Calculated properties

TiN(111)/o-Hf₀.₅Zr₀.₅O₂/TiN(111) capacitor, Ti atom (bonded to 3 N at 2.09 to 2.13 Å and 2 O at 2.11 to 2.27 Å; bonded to the added O; in the electrode's outer plane that the polarization points towards) at interstitial O (1.4 Å outside the electrode's outer plane that the polarization points towards) in a stack | LAK ΔSCF on r²SCAN geometries (remark: atoms' shifts narrowly missed their lab check; one small model of the interface; the stack's own moments are left out) | Ti 2p3/2 CEBE (zero at EF, scale calibrated to one measured line) 454.61 eV | Ti 2p XPS peak shift on the binding-energy scale, measured from the mean position inside the defect-free electrode -0.38 eV
CF₂CCHC(CF₂)O adsorbed on θ-CuAl₂(101) (Al/Cu-terminated) | r²SCAN+rVV10//rev-vdW-DF2 (remark: the same calculation in rev-vdW-DF2 missed its lab check) | formation energy with H₂O(g), CH₄(g), HF(g) and H₂(g) as reference species 9.13 eV
hexagonal La₂O₃, oxygen–zirconium complex (Oᵢ–Zr_La), charge +2, spin 1/2, about C1 symmetry, nucleus: Zr with 6 O at 2.05 to 2.33 Å, part of the defect, 2.33 Å from the atom with the most spin | PBEsol on HSE06 geometries (remark: the isotropic part lacks core polarization) | anisotropic component (A∥ − A_iso)/2 of the ⁹¹Zr hyperfine tensor 0.27 MHz
α-cristobalite SiO2(101) with 4.9 single silanols per nm², band of the antisymmetric Si-O stretch of O bonded to two Si (one mode per cell) at the reacting site after the step O-H* + SiH3(NiPr2) → O-SiH3* + HNiPr2, 1.6 nm² cell | DFT (PBEsol) (remark: another conformer than in r2SCAN+rVV10; the product may have lower forms) | mean bond distance of the stretching bonds 1.625 Å
amorphous In-Ga oxide (In:Ga = 1:1), O atom (bonded to 1 In and 2 Ga; 3.72 Å from the defect) at interstitial H (charge +1; as a hydroxyl; nearest metals Ga at 2.4 Å, Ga at 2.4 Å, In at 2.8 Å, In at 2.9 Å and Ga at 3.0 Å) | HSE06 on r²SCAN geometries (remark: such values missed their lab check; a learned potential made the glass; includes a lasting rearrangement of the glass) | ¹⁷O quadrupole coupling constant (C_Q) 5.92 MHz
β-Ga₂O₃ [C2/m], phosphorus dopant on an oxygen site, at the O site with 4 Ga neighbors (average distance 2.01 Å), spin moment 1 μB in the +4 charge state and 0 μB in the +3 charge state | DD-r²SCAN (remark: it has rearranged away from the named sites; one charge is never the lowest (negative U); the same atoms are lower as another defect; an unsure charge correction; such values missed their lab check) | photon energy of vertical emission on electron capture at charge +4, if radiative 1.26 eV | Franck-Condon photoionization energy for electron release from charge +3 4.63 eV
amorphous indium gallium zinc oxide with an atomic ratio of In:Ga:Zn = 4:1:1, O atom (bonded to 2 In, 1 Ga and 1 Zn; 3.35 Å from the defect) at interstitial H (charge +1; as a hydroxyl; nearest metals Ga at 2.7 Å, Ga at 2.7 Å, In at 2.8 Å, In at 2.8 Å and In at 3.0 Å) | r2SCAN meta-GGA (remark: not checked against measurements; a learned potential made the glass; without the cell's charged background, about 0.2 eV higher per unit of positive charge; with the core hole its sign may differ) | ΔEB(O 1s, initial state) with respect to the pristine-film O average 0.52 eV | initial-state chemical shift of the O 1s XPS binding energy from the same atom's defect-free value 0.44 eV
lone F ad-atom directly on InAs(110), with no layer in between | HSE06+D3(BJ)//r²SCAN+rVV10 (remark: not checked against measurements) | adatom adsorption energy, E_ads = E(slab+atom) − E(slab) − E(atom) -3.201 eV
amorphous indium gallium zinc oxide with an atomic ratio of In:Ga:Zn = 2:3:1, In atom (with a share of the trapped electrons; neighbours O at 2.08, 2.11 and 2.18 Å; nearest metal Ga at 2.71 Å; 1.66 Å from the defect) at an O vacancy (charge 0; the missing O was bonded to 2 In and 1 Ga; nearest metals Ga at 1.5 Å, In at 1.7 Å, In at 2.5 Å, Ga at 2.8 Å and Zn at 3.1 Å) | LAK ΔSCF on r²SCAN geometries (remark: not checked against measurements; a learned potential made the glass) | ΔBE(In 3d) relative to the In mean in the defect-free film -0.31 eV
clean AlAs(001) with the c(4×4)β reconstruction, reaction AsH2C(CH3)3(g) → AsHC(CH3)3* + H* (dissociative adsorption) at the two atoms of one dimer (bare As and bare As), dimer located midway along its block, lateral cell area 1.28 nm² | HSE06-D3(BJ)//r²SCAN+rVV10 (remark: not checked against measurements) | adsorption energy prior to reaction, negative for binding -0.71 eV | energy of the product at the best site found, relative to the separated reactants -0.99 eV
V_O + NH complex near the a-Al₂O₃/a-InGaZnO₄ interface, 0.2 Å deep in a-InGaZnO₄, measured from interface 1 | TASK (remark: one site in one model; shallow levels aren't counted; the passivant doesn't stay bonded at the defect; includes a wider rearrangement of the stack; a more oxidized form may be more stable) | preferred charge state for a Fermi level at the valence band top of amorphous InGaZnO₄ 6 e
sinoite (N₂OSi₂), scandium dopant on a silicon site, charge +1, spin 1, about C1 symmetry, nucleus: Si with 1 O at 1.61 Å and 3 N at 1.71 to 1.76 Å, 1.76 Å from the atom with the most spin | DD-PBE0 on HSE06 geometries (remark: the isotropic part lacks core polarization) | ²⁹Si isotropic hyperfine coupling constant 13.1 MHz | anisotropic part b of the silicon-29 hyperfine interaction (where A∥ = a + 2b) -0.17 MHz
amorphous In-Zn oxide (In:Zn = 1:1), O atom (bonded to 4 Zn; 2.86 Å from the defect) at interstitial H (charge -1; as H on metal; nearest metals Zn at 1.6 Å, In at 2.0 Å, Zn at 2.4 Å, Zn at 2.7 Å and Zn at 3.1 Å) | r2SCAN meta-GGA (remark: such values missed their lab check; a learned potential made the glass; usually not the lowest form at this charge; includes a lasting rearrangement of the glass) | ¹⁷O quadrupole coupling constant (C_Q) 2.35 MHz | ηQ 0.75
alpha-Si3N4 [P31c], Ge on Si's site, on the 6c site with 4 N neighbours at a mean 1.74 Å | DD-RSH-CAM (remark: the carriers may be the host's own; a charge may not be stable) | (4-/2-) CTL above the VBM 6.65 eV | (4-/2-) CTL below the CBM 0.61 eV
Si-N bond scission by aqueous H₃PO₄ in Si(NH₂)₃-NH₂ (a model cluster for Si3N4), 4 extra explicit H2O, [etchant] = 1 M, associative pathway | PBE0-D3(BJ)/SMD//B3LYP-D4 (remark: this method missed its lab check) | relative Gibbs energy of the pre-reactive complex (25 °C, separated reactants as zero) -22.4 kJ/mol | Gibbs energy of activation Δ‡G for TS1 measured from the isolated reactants (formation of the Si-O bond, 25 °C) 1.9 kJ/mol | Gibbs energy change from the separated reactants to the first intermediate (adduct) at 25 °C -33.0 kJ/mol | free energy at 25 °C of the second activated complex (3 hydrogen transfers) relative to the sum of the individual reactant free energies -34.2 kJ/mol | ΔG of the second intermediate vs. separated reactants (adduct, 25 °C) -84.8 kJ/mol | Gibbs energy ΔG at 25 °C of the third intermediate (an adduct) referenced to infinitely separated reactants -76.9 kJ/mol
hexagonal GeO₂, yttrium–nitrogen complex (Y_Ge–N_O), charge +1, spin 1/2, about C1 symmetry, nucleus: Ge with 3 O at 1.73 to 1.79 Å and 1 N at 1.89 Å, part of the defect, 1.89 Å from the atom with the most spin | DD-PBE0 on HSE06 geometries (remark: a lower, rearranged state exists; the isotropic part lacks core polarization) | isotropic ⁷³Ge hyperfine constant 20.0 MHz | ⁷³Ge axial hyperfine parameter b (defined by A∥ = a + 2b) 0.63 MHz
clean AlN(101̄0) surface, ordered monolayer of the phosphonic acid C11H25O4P (R-PO(OH)2 → RPO3H* + H*, R = 11-hydroxyundecyl, H* on a surface anion), areal density 2.59 nm⁻², 2-molecule supercell | BEEF-vdW on rev-vdW-DF2 geometries (remark: this kind of calculation missed its lab check; such changes were mostly too negative; protons moved, so the layer isn't quite the equation's product) | surface-dipole contribution to the work function change on coating (vacuum-level step, no band bending) 0.81 eV
a-Ga-Zn-O (cation ratio Ga:Zn = 1:5), O atom (bonded to 4 Zn; 3.00 Å from the defect) at an O vacancy (charge 0; the missing O was bonded to 4 Zn; nearest metals Zn at 1.5 Å, Zn at 1.8 Å, Zn at 1.9 Å, Zn at 2.5 Å and Zn at 3.3 Å) | r2SCAN meta-GGA (remark: such values missed their lab check; a learned potential made the glass) | ¹⁷O quadrupole coupling constant (C_Q) -2.10 MHz | ηQ 0.77
reaction ScCp2Cl* → Sc(cyclo[CCHCHCHCH])CpCl* + H* on Al/Sc-terminated Al3Sc(111) precovered with 6.9 Cl per nm², lateral cell area: 2.03 nm² | harmonic transition-state theory on optB88-vdW//rev-vdW-DF2 (remark: the same calculation in rev-vdW-DF2 missed its lab check on clean surfaces' barriers; any barrier to entering the layer is left out; may be too fast, as any rise to the separated fragments isn't counted) | log10 γ (reaction probability per gas-phase collision with the surface, no blocking by the layer, 300 °C) -4.0
cubic InP [F4̄3m], gold dopant on an indium site, charge +1, spin 3/2, about Td symmetry, nucleus: P with 4 In at 2.56 to 2.57 Å, 6.42 Å from the atom with the most spin, mean of 12 alike | HSE06 hybrid DFT (remark: the ground state is unsure; the isotropic part lacks core polarization) | A_iso(³¹P) 6.93 MHz | ³¹P anisotropic hyperfine coupling constant b (A∥ = a + 2b) 4.75 MHz
zircon (O₄SiZr), hydrogen–lanthanum complex (Hᵢ–La_Zr), charge +2, spin 1, about C1 symmetry, nucleus: La with 8 O at 2.32 to 2.48 Å and 1 H at 2.67 Å, part of the defect, 4.73 Å from the atom with the most spin | PBEsol on HSE06 geometries (remark: the defect's images may have set the spin's place; the isotropic part lacks core polarization) | isotropic hyperfine constant a_iso of ¹³⁹La 15.5 MHz | b(¹³⁹La) (A∥ = a_iso + 2b) 11.9 MHz
O at an interstitial site near the interface between (112̄0)-oriented 4H-SiC and its SiO₂ overlayer, within amorphous SiO₂, 0.6 Å off interface 1, attached to 2 Si in charge state q = +2, to 2 Si in charge state q = -2 | TASK (remark: one site in one model; the defect moves or rebonds away from this site; the same calculation in HSE06 missed its lab check) | Fermi level above the 4H-SiC VBM at which charge states +2 and 0 have equal formation energy 0.69 eV
Zr(OSiH₃)₂(OH)-OSiH₃ + HF₂⁻ reaction in water (Zr–O bond breaking, Zr silicate cluster model), 3 extra explicit H2O, [etchant] = 1 M, incoming ligand coordinates to the metal first | PBE0-D3(BJ)/SMD//B3LYP-D4 (remark: this method missed its lab check; the change with temperature is unreliable; another path, with a much lower barrier, may be taken instead; the metal has fewer neighbors than in many solids, so may react far more easily than its film; the metal may hold too few waters; ωB97M-V's barriers on metals are below measured ones; forms with a further bridge, which can be much lower, were left out) | log10 of the per-bond transition state theory rate in s⁻¹ at 80 °C in 1 M etchant 4.4
Pt substituted at the W position in non-crystalline W₃₆Si₁₄N₅₀, averaged over sites | PBEsol on r²SCAN geometries (remark: not checked against measurements; a learned potential made the glass; only 1 site gave a value; sites were chosen for an easy hop of the host's atom) | energy gained on bringing a W vacancy from far away to a neighbouring site 0.47 eV